DFT results

- FePt12Cu3 (P4/mmm): r2SCAN magnetic moment per atom 0.3 Bohr magnetons per atom
- K3CrC6N6 (P21/c, #14): r2SCAN magnetic moment per atom 0.2 Bohr magnetons per atom
- NpCaNa2F8 (I-4m2, #119): r²SCAN+U magnetic moment per atom 0.2 Bohr magnetons per atom
- In3MnSc3Ge2 (P-62m, #189): r2SCAN magnetic moment per atom 0.0 Bohr magnetons per atom
- MoPuPaO6 (P-31c, #163): r²SCAN+U magnetic moment per atom 0.8 Bohr magnetons per atom
- TaVIrPt (Pmmm): r2SCAN magnetic moment per atom 0.0 Bohr magnetons per atom
- SnCo2Y2 (Cmmm, #65): r2SCAN magnetic moment per atom 0.0 Bohr magnetons per atom
- FeNa2Cl4 (Pbam, #55): r²SCAN+U magnetic moment per atom 0.0 Bohr magnetons per atom
- HfTiFe2Ir2Al2 (P-4m2): r2SCAN magnetic moment per atom 0.0 Bohr magnetons per atom
- VMn5Cl12 (C2/m, #12): r²SCAN+U+rVV10 magnetic moment per atom 0.4 Bohr magnetons per atom
- AgFe2Sc8 (Imm2, #44): r2SCAN magnetic moment per atom 0.0 Bohr magnetons per atom
- VBa2Se4 (P21/m, #11): r²SCAN+rVV10 magnetic moment per atom 0.1 Bohr magnetons per atom
- sodium dineptunate (Na2Np2O7) (P21/c, #14): r²SCAN+U magnetic moment per atom 0.0 Bohr magnetons per atom
- AuCu2Zr3 (P4mm, #99): r2SCAN magnetic moment per atom 0.0 Bohr magnetons per atom
- TaU2S6 (P21/c, #14): r2SCAN magnetic moment per atom 0.0 Bohr magnetons per atom
- InCoY (C2/m, #12): r2SCAN magnetic moment per atom 0.0 Bohr magnetons per atom